According to r2SCAN, AlZr<sub>4</sub>Se<sub>8</sub> (space group No. 216) has a nearest-neighbour bond length d(Al–Se) of 2.42 Å and a nearest-neighbour bond length d(Zr–Se) of 2.65 Å.
According to r2SCAN, Cs<sub>4</sub>Cd<sub>2</sub>PbGe (space group No. 38) has a nearest-neighbour bond length d(Cd–Ge) of 2.60 Å, a nearest-neighbour bond length d(Cd–Pb) of 2.84 Å, a minimum Cs–Cs interatomic distance of 3.93 Å and a nearest-neighbour bond length d(Cs–Ge) of 3.94 Å.
At the r2SCAN+rVV10 level, EuAtBr (space group No. 62) shows a nearest-neighbour bond length d(Eu–Br) of 3.12 Å and a nearest-neighbour bond length d(Eu–At) of 3.55 Å.
At the r2SCAN+rVV10 level, TlCu<sub>3</sub>Te<sub>3</sub> (space group No. 148) shows a nearest-neighbour bond length d(Cu–Te) of 2.57 Å and a nearest-neighbour bond length d(Tl–Te) of 3.30 Å.
At the r2SCAN level, HfSnO<sub>4</sub> (space group No. 88) shows a nearest-neighbour bond length d(Sn–O) of 1.98 Å and a nearest-neighbour bond length d(Hf–O) of 2.12 Å.
At the r2SCAN level, Au3Zn4 (space group Immm) shows a nearest-neighbour bond length d(Au–Zn) of 2.70 Å.
At the r2SCAN level, ZrNbAg (space group P4/nmm) shows a minimum Ag–Ag interatomic distance of 2.84 Å, a minimum Nb–Nb interatomic distance of 2.85 Å and a nearest-neighbour bond length d(Zr–Ag) of 2.95 Å.
At the r2SCAN level, RbTlCO<sub>3</sub> (space group No. 12) shows a nearest-neighbour bond length d(C–O) of 1.27 Å, a nearest-neighbour bond length d(Tl–O) of 2.55 Å and a nearest-neighbour bond length d(Rb–O) of 2.85 Å.
According to r2SCAN, Ta<sub>3</sub>Al<sub>3</sub>C (space group No. 227) has a nearest-neighbour bond length d(Ta–C) of 2.21 Å and a minimum Al–Al interatomic distance of 2.57 Å.
According to r2SCAN, Sc4SnC2Sb (space group P-6m2) has a nearest-neighbour bond length d(Sc–C) of 2.29 Å, a nearest-neighbour bond length d(Sc–Sb) of 3.08 Å and a nearest-neighbour bond length d(Sc–Sn) of 3.15 Å.
According to r2SCAN, ZrPtZn3 (space group P21/m) has a minimum Zn–Zn interatomic distance of 2.47 Å, a nearest-neighbour bond length d(Pt–Zn) of 2.58 Å and a nearest-neighbour bond length d(Zr–Zn) of 2.80 Å.
According to r2SCAN, MoCr<sub>22</sub>C<sub>6</sub> (space group No. 225) has a nearest-neighbour bond length d(Cr–C) of 2.13 Å, a minimum Cr–Cr interatomic distance of 2.38 Å and a nearest-neighbour bond length d(Mo–Cr) of 2.60 Å.
According to r2SCAN, Nb<sub>25</sub>S<sub>48</sub> (space group No. 8) has a nearest-neighbour bond length d(Nb–S) of 2.38 Å.
According to r2SCAN, ScMgPdGa (space group No. 216) has a nearest-neighbour bond length d(Mg–Pd) of 2.83 Å, a nearest-neighbour bond length d(Sc–Ga) of 2.83 Å and a nearest-neighbour bond length d(Sc–Pd) of 2.83 Å.
According to r2SCAN, Ca2LaPt (space group Pnma) has a nearest-neighbour bond length d(La–Pt) of 2.82 Å and a nearest-neighbour bond length d(Ca–Pt) of 2.99 Å.
At the r2SCAN level, Mg<sub>4</sub>Pd<sub>4</sub>Pt<sub>5</sub> (space group No. 87) shows a nearest-neighbour bond length d(Mg–Pt) of 2.70 Å and a nearest-neighbour bond length d(Mg–Pd) of 2.74 Å.
At the r2SCAN level, Ti<sub>5</sub>TaCo<sub>6</sub> (space group No. 65) shows a nearest-neighbour bond length d(Ti–Co) of 2.58 Å and a nearest-neighbour bond length d(Ta–Co) of 2.61 Å.
At the r2SCAN level, trigonal RbK2TbP2O8 (space group P-3m1) shows a nearest-neighbour bond length d(P–O) of 1.50 Å, a nearest-neighbour bond length d(Tb–O) of 2.25 Å, a nearest-neighbour bond length d(K–O) of 2.57 Å and a nearest-neighbour bond length d(Rb–O) of 3.14 Å.
According to r2SCAN+U, CuCr<sub>2</sub>O<sub>4</sub>H (space group No. 187) has a nearest-neighbour bond length d(O–H) of 1.20 Å, a nearest-neighbour bond length d(Cu–O) of 1.84 Å and a nearest-neighbour bond length d(Cr–O) of 1.99 Å.
According to r2SCAN+rVV10, YbZn<sub>2</sub>Sb<sub>2</sub> (space group No. 164) has a nearest-neighbour bond length d(Zn–Sb) of 2.68 Å and a nearest-neighbour bond length d(Yb–Sb) of 3.15 Å.
According to r2SCAN, AmP<sub>7</sub> (space group No. 14) has a minimum P–P interatomic distance of 2.19 Å and a nearest-neighbour bond length d(Am–P) of 3.00 Å.
At the r2SCAN level, TiNb2Au (space group P4mm) shows a minimum Nb–Nb interatomic distance of 2.78 Å, a nearest-neighbour bond length d(Ti–Nb) of 2.81 Å and a nearest-neighbour bond length d(Ti–Au) of 2.83 Å.
According to r2SCAN+rVV10, Y<sub>5</sub>SiBi<sub>4</sub> (space group No. 87) has a nearest-neighbour bond length d(Y–Si) of 2.93 Å and a nearest-neighbour bond length d(Y–Bi) of 3.11 Å.
According to r2SCAN+rVV10, NiMnTeS (space group No. 160) has a nearest-neighbour bond length d(Ni–S) of 2.21 Å, a nearest-neighbour bond length d(Mn–S) of 2.42 Å and a nearest-neighbour bond length d(Ni–Te) of 2.47 Å.
At the r2SCAN level, NiAuSe4 (space group P2/m) shows a minimum Se–Se interatomic distance of 2.37 Å, a nearest-neighbour bond length d(Ni–Se) of 2.46 Å and a nearest-neighbour bond length d(Au–Se) of 2.50 Å.
At the r2SCAN level, LaYPt<sub>4</sub> (space group No. 216) shows a minimum Pt–Pt interatomic distance of 2.73 Å, a nearest-neighbour bond length d(La–Pt) of 3.21 Å and a nearest-neighbour bond length d(Y–Pt) of 3.21 Å.
According to r2SCAN, Ti<sub>3</sub>VC<sub>2</sub>Sb<sub>2</sub> (space group No. 156) has a nearest-neighbour bond length d(V–C) of 2.10 Å, a nearest-neighbour bond length d(Ti–C) of 2.14 Å, a nearest-neighbour bond length d(V–Sb) of 2.76 Å and a nearest-neighbour bond length d(Ti–Sb) of 2.88 Å.
According to r2SCAN+U, Fe<sub>5</sub>Cr(PO<sub>4</sub>)<sub>6</sub> (space group No. 146) has a nearest-neighbour bond length d(P–O) of 1.50 Å, a nearest-neighbour bond length d(Fe–O) of 1.90 Å and a nearest-neighbour bond length d(Cr–O) of 1.92 Å.
At the r2SCAN+U level, Ca<sub>3</sub>Mn<sub>2</sub>AmO<sub>8</sub> (space group No. 99) shows a nearest-neighbour bond length d(Mn–O) of 1.88 Å, a nearest-neighbour bond length d(Am–O) of 2.20 Å and a nearest-neighbour bond length d(Ca–O) of 2.21 Å.
At the r2SCAN level, La<sub>8</sub>CoRhAu<sub>2</sub> (space group No. 10) shows a nearest-neighbour bond length d(La–Co) of 2.47 Å, a nearest-neighbour bond length d(La–Rh) of 2.66 Å and a nearest-neighbour bond length d(La–Au) of 3.06 Å.
According to r2SCAN, Mg<sub>3</sub>RhCu<sub>2</sub> (space group No. 164) has a nearest-neighbour bond length d(Mg–Cu) of 2.64 Å and a nearest-neighbour bond length d(Mg–Rh) of 2.69 Å.
According to r2SCAN+U, Ba3Ce2(CO3)5F2 (space group C2/m) has a nearest-neighbour bond length d(C–O) of 1.28 Å, a nearest-neighbour bond length d(Ce–F) of 2.37 Å and a nearest-neighbour bond length d(Ba–O) of 2.68 Å.